First-principles data

With RPBE//r2SCAN+rVV10, we obtain for the reaction Bi (second layer) + Si (top layer) → Bi (top layer) + Si (second layer) (direct exchange between the top two layers; the two bonded atoms swap places directly, with no adatom or vacancy to help) on clean Si(001)-(2×1) under −1.5% biaxial strain (2.29 nm² supercell) (remark: not checked against measurements) a reaction energy of -1.60 eV. With CCSD(T)//ωB97X-D3(BJ), we obtain for the gas-phase ion-pair formation e⁻ + SiH3Et → SiH2Et⁺ + H⁻ + e⁻ (remark: not checked against measurements) a thermochemical threshold energy at 0 K of 10.30 eV. Calculations on interstitial C at the coincidence interface of B20 CoSi(001) with Ru(0001) (areal solute density 1/0.96 nm⁻², commensurate 5:15 surface cells, θ = 11.6°, ε(Ru) = 2.5%, -1.4%) with DFT-r2SCAN (remark: this method missed its lab check; an idealized interface, with no sites tried inside the Ru; the host has moments that may be an artifact; the interface was relaxed in a higher electronic state; the conductor would break within itself first) yield a Rice-Wang change in the work of separation per solute atom (negative if embrittling) (solute on the CoSi fracture surface) of 0.60 eV and a change in the work of separation per area (solute on the CoSi fracture surface) of 0.10 J/m². With transition-state theory on RPBE with PBEsol's prefactor, we obtain for a single Al adatom at an A step (with a square microfacet) of Ru(0001) (remark: the same calculation in r2SCAN+rVV10 missed its lab check on barriers) a rate per path of descending the step by a hop (25 °C) of 4.3e+07 s⁻¹, a rate per path of descending the step by a hop (100 °C) of 4.3e+08 s⁻¹, a rate per path of descending the step by a hop (250 °C) of 5.8e+09 s⁻¹ and a rate per path of descending the step by a hop (400 °C) of 2.5e+10 s⁻¹.